At the revTPSS level, ScPb2TaO6 (space group Pmm2) (-2% biaxial strain in the (001) plane) shows a theoretical VBM–CBM gap of 2.58 eV.